[r2SCAN meta-GGA] Y2Pt5Cu5 [Pmmm]: enthalpy of formation = -0.63 eV per atom
[r2SCAN meta-GGA] BaAgIn2Ge [I4mm]: enthalpy of formation = -0.47 eV per atom
[r2SCAN meta-GGA] Na2ScF5 [Cmcm]: enthalpy of formation = -3.62 eV per atom
[r2SCAN+rVV10] KPbPtBr6 [P1]: enthalpy of formation = -0.91 eV per atom
[r2SCAN meta-GGA] TiTa3Nb2 [Cmmm]: enthalpy of formation = 0.04 eV per atom
[r2SCAN+rVV10] Li3(SO3)(OH) [P2_1/m]: enthalpy of formation = -1.85 eV per atom
[r2SCAN meta-GGA] RaHf(PO4)2 [C2/m]: enthalpy of formation = -3.09 eV per atom
[r2SCAN meta-GGA] BaCuNpS4 [P2_1/m]: enthalpy of formation = -1.59 eV per atom
[r2SCAN+U] K6NpO6 [R-3]: enthalpy of formation = -2.12 eV per atom
[r2SCAN meta-GGA] MgZr2Ag [P4mm]: enthalpy of formation = -0.10 eV per atom
[r2SCAN meta-GGA] PdGeF6 [P-31c]: enthalpy of formation = -2.19 eV per atom
[r2SCAN meta-GGA] Li3CuZr2S6 [C2/m]: enthalpy of formation = -1.50 eV per atom
[r2SCAN meta-GGA] Sr3Ga4Sn2 [C2/m]: enthalpy of formation = -0.62 eV per atom
[r2SCAN+U] CuCr4O12 [C2]: enthalpy of formation = -1.48 eV per atom
[r2SCAN meta-GGA] MgAu2 [C2/m]: enthalpy of formation = -0.46 eV per atom
[r2SCAN meta-GGA] Zn4Ga2Al [R-3m]: enthalpy of formation = 0.09 eV per atom
[r2SCAN meta-GGA] EuMgNiH4 [P213]: enthalpy of formation = -0.49 eV per atom
[r2SCAN meta-GGA] Sc4CuGa3 [Pmm2]: enthalpy of formation = -0.56 eV per atom
[r2SCAN meta-GGA] Zr3CrAl3Ge2 [P-62m]: enthalpy of formation = -0.54 eV per atom
[r2SCAN meta-GGA] V6W5Ge [Immm]: enthalpy of formation = -0.12 eV per atom
[r2SCAN+rVV10] K2Ac2NpS6 [C2/m]: enthalpy of formation = -2.06 eV per atom
[r2SCAN meta-GGA] ScMn2Al4 [I4/mmm]: enthalpy of formation = -0.35 eV per atom
[r2SCAN+rVV10] YAlSe3 [Pm]: enthalpy of formation = -1.53 eV per atom
[r2SCAN meta-GGA] TaCoRuCu [Pmmm]: enthalpy of formation = -0.12 eV per atom
[r2SCAN meta-GGA] Na5CuO2Te [P4/mmm]: enthalpy of formation = -1.23 eV per atom
[r2SCAN meta-GGA] Hf3NiSb7 [Pnma]: enthalpy of formation = -0.43 eV per atom
[r2SCAN meta-GGA] Sr2AcNbO6 [P2_1/c]: enthalpy of formation = -3.25 eV per atom
[r2SCAN+rVV10] SbTeSe3 [P2_1/m]: enthalpy of formation = -0.04 eV per atom
[r2SCAN meta-GGA] AgPd2O4 [C2/m]: enthalpy of formation = -0.35 eV per atom
[r2SCAN+rVV10] CuGaSnSe4 [I-4]: enthalpy of formation = -0.50 eV per atom
[r2SCAN+rVV10] LaSn2Bi [P4/mmm]: enthalpy of formation = -0.59 eV per atom
[r2SCAN meta-GGA] Ba2Pd6SiSb [R-3m]: enthalpy of formation = -0.69 eV per atom